Simulation summary

## Ga6NAs4Sb in #8
HSE06 results
D(E) averaged from about 0.4 eV below to about 0.4 eV above E_F: 0.058 states/eV per atom

## ZnCd5Se3Te2S in #6
PET-MAD-S 1.6 (machine-learned potential) results
Voigt–Reuss–Hill shear modulus: 16.19 GPa
Hill-averaged Young's modulus: 43.51 GPa
max. Γ phonon freq. (computed cell): 259.2 cm^-1
mixing energy relative to ZnCd5Se3Te3 and ZnCd5Se3S3 in the Pm structure: 4.535 meV per atom
Poisson's ratio ν_H in the Hill approximation: 0.344
longitudinal sound speed in the polycrystalline material: 3.531 km/s

## MoPtNi2 in Pnma, Al substituting for Pt, 1 in 8
HSE06 results
D(E) averaged from about 0.4 eV below to about 0.4 eV above E_F: 0.501 states/eV per atom

## alumina(001) in #14, film thickness 10.1 Å
PBEsol results
calculated band gap: 2.42 eV
observed: bulk Al2O3 (phase not stated): band gap 8.8 eV